* Cu<sub>2</sub>Ni (110) surface (C2/m, No. 12), d<sub>slab</sub> = 7.4 Å: PBE (remark: doubtful) electronic DOS in a window of about ±0.2 eV centered on the Fermi energy 0.759 states/eV per atom
* GeNiPd (100) surface (P4/nmm, No. 129), d<sub>slab</sub> = 5.5 Å: RPBE electronic DOS in a window of about ±0.2 eV centered on the Fermi energy 0.505 states/eV per atom
* B<sub>2</sub>FeTi (Pmn2<sub>1</sub>, No. 31): AM05 (remark: not the ground state) electronic DOS in a window of about ±0.2 eV centered on the Fermi energy 0.613 states/eV per atom, spin polarisation near the Fermi level 6.54 %, max. atomic spin moment m<sub>s</sub> 1.195 Bohr magnetons
* Ag (silver) (R-3m, No. 166), (0001) surface plane, d<sub>slab</sub> = 4.7 Å: SCC-DFTB (tight binding) electronic DOS in a window of about ±0.2 eV centered on the Fermi energy 0.349 states/eV per atom
* Mg2Ag, (001) film, about 10 Å thick, with Cd for the outermost Mg: PBE+D4 (remark: doubtful) electronic DOS in a window of about ±0.2 eV centered on the Fermi energy 0.375 states/eV per atom
* Bi (bismuth), (0001) thin film, thickness ≈ 8 Å: LDA electronic DOS in a window of about ±0.2 eV centered on the Fermi energy 0.121 states/eV per atom
* rutile-type tungsten dioxide (100) surface, d<sub>slab</sub> = 5.0 Å: PBE electronic DOS in a window of about ±0.2 eV centered on the Fermi energy 0.547 states/eV per atom
* GeHfSi<sub>3</sub>Ti, (100) thin film, around 9 Å in thickness, indices relative to the ordered structure's axes, outermost Ge exchanged for Pd: PBEsol electronic DOS in a window of about ±0.2 eV centered on the Fermi energy 0.558 states/eV per atom
* COZr<sub>2</sub> (P4/mmm, No. 123): PBEsol electronic DOS in a window of about ±0.2 eV centered on the Fermi energy 0.358 states/eV per atom, Fermi velocity averaged over the Fermi surface 7.505 10⁵ m/s
* AuPd, (11-20) thin film, thickness of about 8 Å, with substitution of the outermost Au by Cu: LDA electronic DOS in a window of about ±0.2 eV centered on the Fermi energy 0.876 states/eV per atom
* Bi<sub>2</sub>Pd (100) surface (I4/mmm, No. 139), d<sub>slab</sub> = 6.7 Å: PBEsol electronic DOS in a window of about ±0.2 eV centered on the Fermi energy 0.548 states/eV per atom
* Rh<sub>4</sub>Ru<sub>3</sub> (100) surface (C2/m, No. 12), d<sub>slab</sub> = 4.5 Å: LDA electronic DOS in a window of about ±0.2 eV centered on the Fermi energy 1.618 states/eV per atom
* AgInTe2 (R-3m), (11-20) surface, 6.3 Å film: r²SCAN electronic DOS in a window of about ±0.2 eV centered on the Fermi energy 0.477 states/eV per atom
* orthorhombic osmium diboride (100) surface, d<sub>slab</sub> = 7.2 Å: PBEsol electronic DOS in a window of about ±0.2 eV centered on the Fermi energy 0.321 states/eV per atom
* Al<sub>2</sub>Ga<sub>2</sub>GePd (11-20) surface (R3m, No. 160), d<sub>slab</sub> = 4.3 Å: PBEsol electronic DOS in a window of about ±0.2 eV centered on the Fermi energy 0.379 states/eV per atom
* FeCoB (Ima2), (010) surface, 5.0 Å film: PBEsol electronic DOS in a window of about ±0.2 eV centered on the Fermi energy 0.915 states/eV per atom, spin polarisation near the Fermi level -39.97 %, max. atomic spin moment m<sub>s</sub> 2.560 Bohr magnetons